Calculated properties

Ca₆Se₅ (C2/m, no. 12); r2SCAN+rVV10; stiffness matrix element C11: 86.8 GPa; stiffness matrix element C12: 23.2 GPa; stiffness matrix element C13: 27.9 GPa; stiffness matrix element C22: 86.6 GPa; stiffness matrix element C23: 27.9 GPa; stiffness matrix element C33: 81.8 GPa
Sc6CoGa2 (P-62m); DFT (r2SCAN); imaginary part of the interband dielectric function at 0.5 eV: 44; imaginary part of the interband dielectric function at 0.75 eV: 27; imaginary part of the interband dielectric function at 1 eV: 26; imaginary part of the interband dielectric function at 1.25 eV: 25; imaginary part of the interband dielectric function at 1.5 eV: 20; imaginary part of the interband dielectric function at 2 eV: 16